Simulation summary

r²SCAN on HSE06 geometries gives a zinc-for-gallium substitution complexed with a lithium-for-gallium substitution in GaN (charge -1, spin 1, about Cs symmetry, nucleus: N with 3 Ga at 1.95 Å and 1 Li at 2.28 Å, with the most spin) a quadrupole coupling eQVzz/h of ¹⁴N of 3.41 MHz and a net spin on the atom (in its Voronoi cell) of 0.670 electrons.
r²SCAN on HSE06 geometries predicts that a zinc-for-aluminum substitution complexed with a lithium-for-aluminum substitution in AlN (charge 0, spin 3/2, about Cs symmetry, nucleus: N with 3 Al at 1.89 to 1.92 Å and 1 Li at 2.13 Å, with the most spin, mean of 2 alike) has a quadrupole coupling eQVzz/h of ¹⁴N of 5.08 MHz and a net spin on the atom (in its Voronoi cell) of 0.685 electrons.
r²SCAN on HSE06 geometries predicts that a copper-for-boron substitution in BN (F-43m) (charge -1, spin 1/2, about Cs symmetry, nucleus: N with 3 B at 1.49 to 1.51 Å and 1 Cu at 1.81 Å, 1.81 Å from the atom with the most spin, mean of 2 alike) has a quadrupole coupling eQVzz/h of ¹⁴N of -1.73 MHz and a net spin on the atom (in its Voronoi cell) of 0.087 electrons.